Calculated properties

bilayer of α-In2Se3 (fourfold side down) in AbBcA CaAbC stacking, atomic planes listed from the bottom, A/B/C for anions and a/b/c for cations by rev-vdW-DF2 (remark: not checked against measurements; rough, as the gap is nearly or fully closed; a layer's own planes slip at some shifts, so it may keep its form only by symmetry) -> change in electrostatic potential from the bottom vacuum to the top vacuum -1887.8 mV, wavenumber of the rigid-layer shear mode 11.1 cm⁻¹, rigid-layer LBM frequency 21.8 cm⁻¹
zircon-type HfSiO4, point defect B_i, at the energy minimum of the migration path by GGA-PBEsol (remark: a rival form or path lies close; not checked against measurements) -> algebraically smallest eigenvalue of P_ij, the elastic dipole tensor, in the -1 charge state with E_F at the valence-band edge (positive if the crystal expands) 7.4 eV, middle eigenvalue of the elastic dipole tensor, charge state -1, E_F at the valence band maximum (positive for lattice expansion) 17.2 eV, maximum principal elastic dipole, charge -1, E_F − E_VBM = 0 (positive for expansion) 29.4 eV
H3O⁺-assisted B–O bond scission by aqueous HF in the B(OH)F–OSi(OH)3 cluster model of borosilicate glass, microsolvated by 3 additional H2O, c(preassociated etchant) = 1 mol/L, competing associative path, not the lowest path found by ωB97M-V/C-PCM//B3LYP-D4 (remark: this method missed its lab check; rough, as a constrained structure stands in for a saddle) -> Δ‡G at 25 °C (greatest increase from the reactants or any preceding local minimum) 49.0 kJ/mol
PF5 on hydroxylated α-cristobalite SiO2(101) with 4.9 Q3 silanols per nm², coverage 0.61 × 10¹⁴ cm⁻², molecular state by HSE06-D3//r²SCAN+rVV10 (remark: the same calculation in r2SCAN+rVV10 missed its lab check; at best metastable, as a reacted form is lower in r2SCAN+rVV10) -> adsorption energy (negative if bound) -0.52 eV
bare TiN(100), reaction SiPh(OMe)3 → SiPh(OMe)2* + OMe* (SiPh(OMe)3 = trimethoxy(phenyl)silane), 1.16 nm² cell, gas at 10 Pa by transition-state theory on rev-vdW-DF2//r²SCAN+rVV10 (remark: this method missed its lab check on sticking probabilities; crowded by its periodic images) -> log10 k_fwd (k_fwd in s⁻¹, adsorbed reactant) at 250 °C 4.8
insertion reaction TaF5 + SiF2 → Ta(SiF3)F4 in the gas phase by ωB97X-D3(BJ) -> Ta–F bond distance (reacting bond, first reactant) 1.85 Å, first-reactant Mayer bond order for the Ta–F bond that undergoes reaction 1.07, Ta partial charge in the first reactant (Hirshfeld scheme) 1.04 e
Cu(111) (clean surface), ordered monolayer of the phosphonic acid C18H39O3P (R-PO(OH)2 → RPO3* + H2, R = octadecyl), packing density 4.55 molecules/nm², 1 per supercell by optB88-vdW on rev-vdW-DF2 geometries (remark: not checked against measurements) -> ΔE_rxn per molecule (vs uncoated surface + gas, negative if favourable) -2.89 eV
H-covered Si(001)-2×1, strained by +1.5% in its plane, reaction Ge2H6(g) + H* → GeH3* + GeH4(g) (exchange with a surface group; the molecule's Ge atom gives one of its own H atoms to the leaving group, and takes the surface's) at a surface Si atom, 2.44 nm² cell by rev-vdW-DF2//r²SCAN+rVV10 (remark: not checked against measurements) -> energy barrier measured from the adsorbed state 1.45 eV, transition-state energy relative to the separated reactants 1.08 eV, energy barrier of the reverse surface reaction, from adsorbed products 1.47 eV, overall reaction barrier, maximum energy rise from any state to a subsequent state, including product desorption 1.45 eV
P21/c ZrO2 with 6.25% of the cations replaced by Tb, charge-balanced by O vacancies at 1.56% site concentration, zero stress, one Zr30Tb2O63 special quasirandom structure (SQS) by r²SCAN (remark: not checked against measurements; 4f levels left out) -> calculated bandgap (counting any defect levels) 4.1 eV
polar orthorhombic (Pca21) ZrO2 with uncompensated vacancies on 4.69% of the O sites, stress-free, Zr32O61 cell by GGA-PBEsol (remark: not checked against measurements) -> a-axis lattice parameter 5.254 Å, cell parameter b 5.053 Å, cell parameter c 5.038 Å
Ga–O bond cleavage by F⁻ in the gallium silicate cluster model Ga(OH)2(H2O)-OSi(OH)3 in aqueous solution, 3 added explicit waters, c(etchant) = 1 mol/L, via initial addition of the new group to the metal by r²SCAN-D4/SMD//B3LYP-D4 (remark: this method missed its lab check; includes the metal's uptake of water; the metal may hold too few waters; forms with a further bridge, which can be much lower, were left out) -> Gibbs free energy of the product complex relative to the separated reactants at 25 °C -28.1 kJ/mol
β-Ga2O3 (#12), point defect N_i, charge +1, spin 1, about Cs symmetry, nucleus: O with 3 Ga at 1.84 to 1.94 Å, 3.4 Å from the atom with the most spin, mean of 2 alike by PBEsol on HSE06 geometries -> a_iso(¹⁷O) -4.61 MHz, anisotropic ¹⁷O hyperfine coupling constant b (A∥ = a + 2b) -2.01 MHz, oxygen-17 quadrupole coupling constant (QCC) 5.57 MHz, spin density integrated over the atom's Voronoi cell 0.024 electrons
Ge-H scission by OH⁻ (aq., GeH(SiH3)(OH)-H cluster for SiGe), 3 extra explicit H2O, [etchant] = 1 M, associative pathway by r²SCAN-D4/SMD//B3LYP-D4 (remark: this method missed its lab check) -> G_rel of the reactant complex (RC) at 25 °C, with the infinitely separated reactants set to zero 5.5 kJ/mol, free energy of TS1 (Ge–O formation with H transfer) relative to the isolated reactants at 25 °C 33.4 kJ/mol, Gibbs free energy of the first intermediate (adduct) relative to the separated reactants at 25 °C 29.6 kJ/mol, Gibbs free energy change at 25 °C from the separated reactants to the second intermediate, with the bond broken and a new group bonded to the central atom 75.4 kJ/mol, Gibbs free energy of TS3 (H transfer) relative to the separated reactants at 25 °C 74.7 kJ/mol, Gibbs free energy of the product complex relative to the separated reactants at 25 °C -1.8 kJ/mol
amorphous oxide with a metal composition of In:Ga:Zn = 1:1:4, O atom (bonded to 1 In and 3 Zn at 1.96 to 2.41 Å), melt-quench model no. 3, without defects by HSE06 on r²SCAN geometries (remark: such values missed their lab check; a learned potential made the glass) -> ¹⁷O NMR quadrupolar coupling parameter C_Q -2.89 MHz
bare (0001) face of ruthenium, reaction Hf(OtBu)4 → C16H35HfO4* + H* (by C-H scission; Hf(OtBu)4 = tetrakis(tert-butoxo)hafnium) at a full inhibitor layer of acetic acid (bound by AcOH → C2H3O2* + ½ H2; 7.6 per nm²), 1.57 nm² supercell, gas pressure 10 Pa by transition-state theory on optB88-vdW//r²SCAN+rVV10 (remark: not checked against measurements; from a constrained structure, not a true saddle; the inhibitors move aside, over an unknown barrier; with estimated vibrations) -> Arrhenius E_a of the reaction from the adsorbed state at 250 °C 4.74 eV, log10 k_fwd (k_fwd in s⁻¹, adsorbed reactant) at 250 °C -34.3, log10 of the probability of reaction per gas-surface collision at 250 °C -46.4
Janus WSSe (Se-W-S from bottom to top) on monolayer WSe2 with AbA CaC stacking, stacking sequence read from the bottom up, capital letters denote anions, lattice-matched by strain by rev-vdW-DF2 with spin-orbit coupling (remark: not checked against measurements) -> absolute K-point VBM position (referenced to the vacuum above) -5.721 eV, layer-resolved VBM weight (layer 1, numbered bottom to top) 99 %, layer-resolved VBM weight (layer 2, numbered bottom to top) 1 %, CBM at 0.55 of Γ→K vs. vacuum (top surface) -4.609 eV, layer-projected weight of the conduction band minimum (CBM) on layer 1 from the bottom 61 %, layer-projected weight of the conduction band minimum (CBM) on layer 2 from the bottom 39 %
wurtzite AlN (P63mc), C on N's site next to a vacancy of N, charge +2 by r²SCAN (remark: such values missed their lab check) -> N 1s initial-state CLS (binding-energy scale, perfect-crystal reference) of one atom at a distance of 2.7 Å from the defect centre 1.10 eV, initial-state contribution to the N 1s XPS binding-energy shift from the pristine crystal, averaged over 2 atoms 3.5 Å from the defect centre 1.27 eV, N 1s initial-state CLS (binding-energy scale, perfect-crystal reference) of one atom at a distance of 3.9 Å from the defect centre 0.49 eV, initial-state contribution to the N 1s XPS binding-energy shift from the pristine crystal, averaged over 2 atoms 4.1 Å from the defect centre 1.26 eV, N 1s initial-state CLS (binding-energy scale, perfect-crystal reference) of one atom at a distance of 4.4 Å from the defect centre 1.07 eV, N 1s initial-state CLS (binding-energy scale, perfect-crystal reference) of one atom at a distance of 6.1 Å from the defect centre 1.53 eV
stepped 4H-SiC(0001) surface with bilayer steps, H-terminated except at the reaction site, reaction SiCl3CH3(g) → SiCl2CH3* + Cl* (dissociative adsorption) at two neighbouring atoms of a step's edge (bare C and bare C), 2.62 nm² supercell by rev-vdW-DF2//r²SCAN+rVV10 (remark: r2SCAN+rVV10 missed its lab check on barriers; a spin crossing wasn't calculated; its electronic state is in doubt; the saddle may be that of another motion) -> energy barrier measured from the adsorbed state 1.09 eV, maximum uphill energy along the reaction pathway, from any state to any later one 1.09 eV
gas-phase dissociation CoCp(OH2)⁺ → CoCp⁺ + H2O by ωB97M-V//ωB97X-D3(BJ) (remark: not checked against measurements) -> dissociation energy (T = 0 K) 1.68 eV
amorphous gallium zinc oxide with an atomic Ga:Zn ratio of 1:5, Zn atom (bonded to 4 O; 3.30 Å from the defect) at an O vacancy holding one H (charge -1; as H on metal; the missing O was bonded to 1 Ga and 3 Zn; nearest metals Zn at 1.4 Å, Zn at 1.9 Å, Zn at 2.0 Å, Ga at 2.3 Å and Zn at 3.3 Å) by r²SCAN (remark: not checked against measurements; a learned potential made the glass; it may ionize in a larger cell; metals trap two of the electrons, and in HSE06 such forms are almost never as stable as charge +1; without the cell's charged background, about 0.2 eV higher per unit of positive charge; with the core hole its sign may differ) -> initial-state contribution to the Zn 1s binding energy shift from the average over Zn atoms in the defect-free film 0.76 eV, Zn 1s BE shift (initial state only, same atom, defective minus pristine) -0.04 eV
an O vacancy with added 2 F near the interface of amorphous HfO2 on amorphous InGa3Zn2O8, 0.1 Å into the amorphous HfO2 from interface 2 by TASK (remark: one site in one model; a metastable level in HSE06; the glass itself may hold the carrier; includes a wider rearrangement of the stack; the same calculation in HSE06 missed its lab check) -> ε(+2/+1) − E_VBM, a-InGa3Zn2O8 0.11 eV, ε(+1/0) − E_VBM, a-InGa3Zn2O8 0.25 eV
BH2N(C(CH3)(NCH(CH3)2))(CH(CH3)2) bound to the (0001) facet of Co by rev-vdW-DF2 (remark: this method missed its lab check) -> adsorption energy E_ads (negative = bound) -2.28 eV, ΔE_form (ref. BH3(g), NH3(g), CH4(g), H2(g)) 2.92 eV
oxygen vacancy in amorphous In–Ga–O (In:Ga = 1:2), sample #4, 180 atoms by r²SCAN + transition-state theory (remark: a learned potential made the glass; not checked against measurements; corrected for the glass's own relaxation) -> log10 of the defect diffusion coefficient in cm²/s for charge state +2 at 100 °C -16.4, log10 of the defect diffusion coefficient in cm²/s for charge state +2 at 200 °C -13.4, log10 of the defect diffusion coefficient in cm²/s for charge state +2 at 300 °C -11.5, log10 of the defect diffusion coefficient in cm²/s for charge state +2 at 400 °C -10.1
[NbOF3(H2O)2] in aqueous solution, dist. oct., spin mult. 1 by ωB97M-V/SMD//B3LYP-D4 with no outer waters -> highest occupied molecular orbital (HOMO) energy -11.906 eV, LUMO energy (may be a diffuse state) 0.358 eV, continuum solvation free energy ΔG_solv -132.2 kJ/mol, magnitude of the dipole moment 12.58 D
polar orthorhombic (Pca21) Hf0.5Zr0.5O2 with Y on 6.25% of the cation sites and compensating vacancies on 1.56% of the O sites, (111) film at -2% biaxial strain, one quasi-random Hf15Zr15Y2O63 cell, lowest unconstrained path found for polarization reversal in 32 formula units by HSE06 on r²SCAN+rVV10 geometries (remark: not checked against measurements) -> switching barrier E_b 36.2 meV per formula unit
amorphous In-Zn oxide (In:Zn = 5:1), In atom (bonded to 4 O; 3.94 Å from the defect) at an O vacancy holding one H (charge +1; as H on metal; the missing O was bonded to 4 In and 1 Zn; nearest metals Zn at 1.9 Å, In at 2.4 Å, In at 2.6 Å, In at 2.8 Å and In at 2.8 Å) by HSE06 on r²SCAN geometries (remark: such values missed their lab check, which had only other elements; a learned potential made the glass) -> indium-115 quadrupolar coupling C_Q 332 MHz
exchange reaction IrCl3(g) + Si2H6(g) → IrHCl2(g) + SiH3SiH2Cl(g) by transition-state theory with Eckart tunneling on ωB97M-V//ωB97X-D3(BJ) (remark: not checked against measurements; in ωB97M-V at 300 °C it's limited by collisions, so only an upper bound; overstated, as the saddle lies below the reactants; strong spin-orbit coupling is left out) -> log₁₀ of the rate coefficient in cm³ molecule⁻¹ s⁻¹ at 100 °C in the high-pressure limit -9.5, log₁₀ of the rate coefficient in cm³ molecule⁻¹ s⁻¹ at 200 °C in the high-pressure limit -9.5, log₁₀ of the rate coefficient in cm³ molecule⁻¹ s⁻¹ at 300 °C in the high-pressure limit -9.4, log₁₀ of the rate coefficient in cm³ molecule⁻¹ s⁻¹ at 400 °C in the high-pressure limit -9.4
an O vacancy near the interface of amorphous HfO2 on amorphous InGaZn4O7, 0.2 Å into the amorphous HfO2 from interface 1, total charge 0, reaction: the O vacancy + H2 → 2 H on its cations by r²SCAN+rVV10 (remark: one path at one site in one model; more than one step, with one saddle converged; not checked against measurements) -> forward activation energy 0.40 eV, backward barrier 1.90 eV
interstitial O in amorphous In-Zn oxide (In:Zn = 1:2), at a site where it rests at charge 0 as a peroxide ion, with O bonded to In at 2.23 Å, In at 2.32 Å, and O bonded to In at 2.19 Å, In at 2.29 Å, In at 2.41 Å, Fermi level at the conduction band minimum, against ½O2 by HISS (remark: a learned potential made the glass; not checked against measurements, and a related check on crystals missed; a single hole may be bound too weakly; one site in one model) -> E_form, charge state -1 0.00 eV
decomposition of adsorbed CH3NH2 to adsorbed CH3 and adsorbed NH2 on the Ni(111) surface by r²SCAN+rVV10//rev-vdW-DF2 (remark: not checked against measurements) -> reaction energy with each species adsorbed separately -0.22 eV
Ag at the coincidence interface of Cu(111) with Al-terminated α-Al2O3(0001), one solute atom per 0.72 nm², matched at 13:4 surface cells, rotated by 13.9°, Al2O3 strained by -4.2% and -4.2% by r²SCAN (remark: this method missed its lab check; an idealized interface, with no sites tried inside the Al2O3; the cell's two interfaces act on each other across the thin layer; the fracture surfaces are metastable) -> change in Griffith work of interfacial separation per solute atom (Rice-Wang, negative if embrittling), solute on the copper fracture surface -0.35 eV, ΔW_sep (solute on the Cu fracture surface) -0.08 J m-2
gaseous PtClF5 by r²SCAN-D4//ωB97X-D3(BJ) (remark: the singlet is spin-contaminated, so the true gap may be twice this; strong spin-orbit coupling is left out) -> S–T gap (E_singlet − E_triplet) 12.8 kJ/mol